Computed values

AlN (aluminium nitride), technetium on the aluminum site, charge -1, spin 5/2, about C3v symmetry, nucleus: Al with 4 N at 1.84 to 1.90 Å, 3.15 Å from the atom with the most spin, mean of 3 alike | DD-PBE0 on HSE06 geometries | ²⁷Al C_Q: -2.66 MHz | integrated spin magnetization in the atom's Voronoi volume: 0.014 electrons